DFT results

HfNbCAs (P63mc) was studied in r²SCAN, where its band centre from the Fermi level (filled shells, As 4s) equals -11.54 eV, its electrons per atom (filled shells, As 4p) equals 3.6 and its band centre from the Fermi level (filled shells, As 4p) equals -3.57 eV.
C18H16N4O2S (#1) was studied in r2SCAN+rVV10, where its mean electron mass equals 7.50 electron masses.
Within r²SCAN, YPt4Al (Cmmm) is found to have a field gradient Vzz (Y) of 11.3 ×10²¹ V/m², a field gradient's asymmetry (Y) of 0.28, a field gradient Vzz (Al) of 2.89 ×10²¹ V/m², a field gradient's asymmetry (Al) of 0.87, a quadrupole coupling size (Al) of 10.2 MHz and a highest NQR line (Al) of 2.77 MHz.
Within r²SCAN, Pr2O2Se (#164) is found to have a hole mass (in the ab plane) of 0.66 m_e and a hole mass (along c) of 3.0 m_e.